Calculated properties

[LDA] V2SnPtS7Te (space group Cm) (remark: doubtful: it includes the strain energy of another functional's geometry): energy of mixing from Sn3PtS7Te and V3PtS7Te in the R3m structure = 37.27 meV/atom
[LAK] monoclinic PtSn2VS7Te (space group Cm, #8) (remark: doubtful: it includes the strain energy of another functional's geometry): energy of mixing from Sn3PtS7Te and V3PtS7Te in the R3m structure = 31.54 meV/atom